Computed values

DFT-PBEsol run on VSi2 in amorphous form, melt-quench amorphous model, starting magnetic order ferromagnetic (remark: not fully relaxed; a learned potential made the glass) finished: typical distance from V to the nearest V = 2.73 Å, typical distance from V to the nearest Si = 2.41 Å, typical distance from Si to the nearest Si = 2.41 Å